Within WC, MgYCuZn (F-43m, cubic) is found to have a volume of 17.9 Å³/atom.

Within SCAN+rVV10, PbSiP2 (I-42d, tetragonal) is found to have a volume of 22.3 Å³/atom.